Formula	Symmetry	Case	Theory	Integrated spin density summed over all Al sites [electrons]	Integrated spin density summed over all Li sites [electrons]	Integrated spin density summed over all N sites [electrons]	Integrated spin density summed over all Zn sites [electrons]
wurtzite AlN	P63mc	complex of Al-site Li and Al-site Zn, -1 charge state, spin-1, near-Cs symmetry	r2SCAN on HSE06 geometries	0.00	0.06	1.91	0.03